Within r2SCAN, a dilute H solute in YTaN2 in Pnma is found to have a solution energy of H on the N site of 0.68 eV, a solution energy of H on the N site at saturation of 1.10 eV and a volume change per H atom substituting for N of 0.1 Å³.
Within r2SCAN, a dilute H solute in ZnHf4N3 in P63/mmc is found to have a solution energy of H on the N site of 0.05 eV, a solution energy of H on the N site at saturation of 0.85 eV and a volume change per H atom substituting for N of -0.1 Å³.
Within r2SCAN, a dilute H solute in MoYN2 in Pnma, No. 62 is found to have a solution energy of H on the N site of 0.29 eV, a solution energy of H on the N site at saturation of 0.38 eV and a volume change per H atom substituting for N of 1.1 Å³.
Within r2SCAN, a dilute H solute in GaTa2N in P63/mmc, No. 194 is found to have a solution energy of H on the N site of -0.36 eV, a solution energy of H on the N site at saturation of -0.36 eV and a volume change per H atom substituting for N of -0.3 Å³.